According to optB88-vdW//rev-vdW-DF2, Cl loss from SiBr₃Cl* to give SiBr₃* and Cl* on Si-terminated C49-TiSi₂(021) (a axis shortest, b axis longest) (remark: not checked against measurements) has a ΔE_rxn (species adsorbed separately) of -1.21 eV.
At the LDA level, polar orthorhombic (Pca21) ZrO₂ with Mn on 6.25% of the cation sites and compensating vacancies on 3.12% of the O sites (stress-free, one quasi-random Zr30Mn2O62 cell, uniform polarization reversal with the polar and spacer layers swapping roles) (remark: the same calculation in r2SCAN+rVV10 missed its lab check; real films switch at far lower fields) shows an intrinsic coercive field from max. dE/dP along the path, forward switching of 10.5 MV/cm and an intrinsic coercive field for backward switching, from the steepest slope of the energy path of 5.8 MV/cm.
According to r²SCAN-D4//ωB97X-D3(BJ), the gas-phase dissociative ionization e⁻ + phenol → Ph + OH⁺ + 2 e⁻ has a thermochemical reaction threshold ΔE(0 K) of 17.53 eV.
At the PBEsol (partly with r²SCAN force constants) + T-matrix and Boltzmann transport level, Mg on Sn's site in rutile SnO2 (P42/mnm) (charge -2, no free-carrier scattering, 1e20 defects/cm³) (remark: the same calculation in r2SCAN missed its lab check on dopants that give free carriers; the defect's scattering is probably a little low) shows a κL (⊥ c, 300 K) of 27.3 W/m·K and a lattice contribution to the thermal conductivity in the c direction at 300 K of 37.6 W/m·K.